Simulation summary

Within r²SCAN+rVV10, a surface Zn atom (bonded to 4 O, and to O of the adsorbate; 1.1 Å below the adsorbate-free surface's top heavy atom) beside adsorbed atomic O on hydroxyl-terminated wurtzite ZnO(0001) with bridging OH at a surface density of 5.6 nm⁻² (surface coverage 0.92 nm⁻²) (remark: the slab has an unscreened polarization field; a bond of the surface opens) is found to have a shortest bond length Zn-O of 1.99 Å, a longest bond length Zn-O of 2.18 Å and a bond length Zn-O (to the adsorbate) of 2.14 Å.